lutetium scandate (space group Pnma, No. 62) by DFT-r2SCAN -> formation energy -3.82 eV/atom
beryllium chromate (space group Cc, No. 9) by r²SCAN+U -> calculated least direct gap 2.85 eV
potassium sulphate (space group P6$_3$mc, No. 186) by DD-r²SCANH -> excess of the least direct gap over the band gap by DD-r2SCANH 0.05 eV
Co$_3$In$_2$Sn (space group P6/mmm, No. 191) by DFT-r2SCAN -> net magnetic moment 0.00 μB/atom